Simulation summary

compound & system & theory & remark & net Bader charge of the reacting C atom at the saddle point [e] & net Bader charge of the reacting O atom at the saddle point [e] & net Bader charge of the reacting H atom at the saddle point [e] \\
\hline
Rh(111) clean surface & reaction OMe* → H2C=O* + H* (ligand's decomposition on a metal; following MeOH → OMe* + H), 0.99 nm² slab cell & r2SCAN+rVV10 & r2SCAN+rVV10's magnetism here may be an artefact & 0.50 & -1.01 & 0.01 \\